Simulation summary

A sheet of CoI3 (space group R-3) (3 layers) was studied in r2SCAN+rVV10, where its hole mass (harmonic mean over directions) equals 0.659 m_e.
PtNa2I6 (space group R-3) was studied in r2SCAN+D3(BJ), where its hole mass (harmonic mean over directions) equals 0.638 m_e.
Ag2CaBa2S4 (space group C2/m) was studied in vdW-DF-C09, where its hole mass (harmonic mean over directions) equals 0.549 m_e.
Within r2SCAN+D4, Ga2SiO5 (space group Cmcm) is found to have a hole mass (harmonic mean over directions) of 1.501 m_e.
Within r2SCAN, Sr4Zn2As2BiSb (space group Cm) is found to have a hole mass (harmonic mean over directions) of 0.181 m_e and an energy of mixing from Sr2ZnAsBi and Sr2ZnAsSb in the Cmc21 structure of 0.743 meV/atom.
cadmium stannate (space group C2/m) was studied in mBEEF, where its hole mass (harmonic mean over directions) equals 1.435 m_e.
Within LDA, chalcopyrite LiGaTe2 (space group I-42d) is found to have a hole mass (harmonic mean over directions) of 0.323 m_e.
MgLaCuP2 (space group P3m1) was studied in vdW-DF2, where its hole mass (harmonic mean over directions) equals 0.449 m_e.
Within r2SCAN, SnAg2BaS3Se (space group P1) is found to have a hole mass (harmonic mean over directions) of 0.444 m_e.
AcBr2I (space group Cmcm) was studied in PBEsol, where its hole mass (harmonic mean over directions) equals 0.712 m_e, its shear modulus (Hill average) equals 16.31 GPa, its Young's modulus (Hill average) equals 42.00 GPa, its Poisson's ratio (Hill average) equals 0.288 and its longitudinal speed of sound in a polycrystal equals 2.907 km/s.
CsBiSSe (space group R3m) was studied in TASK (remark: doubtful), where its hole mass (harmonic mean over directions) equals 0.940 m_e.
Within HSEsol, AcHO2 (space group P21/m) (remark: doubtful) is found to have a hole mass (harmonic mean over directions) of 3.486 m_e.
Within PBEsol, AlB7Sb8 (space group Imm2) (remark: doubtful: the gap is so narrow that the bands may be inverted) is found to have a hole mass (harmonic mean over directions) of 0.242 m_e.
VAg2LiS3Se (space group Cm) was studied in LDA, where its hole mass (harmonic mean over directions) equals 0.667 m_e and its energy of mixing from Ag3VS3Se and Li3VS3Se in the R3m structure equals -12.52 meV/atom.
Within r2SCAN, Cd2Zn2Ca4As3P (space group Pm) is found to have a hole mass (harmonic mean over directions) of 0.654 m_e and an energy of mixing from Ca2ZnCdP2 and Ca2ZnCdAs2 in the P2/m structure of 3.913 meV/atom.
KRbGe2H6 (space group Pm) was studied in LDA, where its hole mass (harmonic mean over directions) equals 1.730 m_e.
Within TASK, IrSiTe (space group P21/c) is found to have a hole mass (harmonic mean over directions) of 0.336 m_e.
Bi4HgZnRb4Cs4 (space group C2/m) was studied in r2SCAN (remark: doubtful), where its hole mass (harmonic mean over directions) equals 1.268 m_e.
Within r2SCAN-L, Ga2Al3InSe5S (space group Cm) is found to have a hole mass (harmonic mean over directions) of 0.446 m_e.
Within PBEsol, GaTl2LiF6 (space group P-3m1) (remark: doubtful) is found to have a hole mass (harmonic mean over directions) of 1.576 m_e.
Within PBEsol, ZnGa2SeTe3 (space group P1) is found to have a hole mass (harmonic mean over directions) of 0.205 m_e, a shear modulus (Hill average) of 21.95 GPa, a Young's modulus (Hill average) of 54.72 GPa, a highest zone-centre vibration of the computed cell of 227.5 cm⁻¹, a Poisson's ratio (Hill average) of 0.247 and a longitudinal speed of sound in a polycrystal of 3.406 km/s.
LiNaTeF6 (space group P312) was studied in LDA, where its hole mass (harmonic mean over directions) equals 1.666 m_e.
Within SG4, Bi5SbS4Te5 (space group Cm) (remark: doubtful) is found to have a hole mass (harmonic mean over directions) of 0.152 m_e.
Within mTASK, ZrHf2S3Se3 (space group P31m) is found to have a hole mass (harmonic mean over directions) of 0.368 m_e.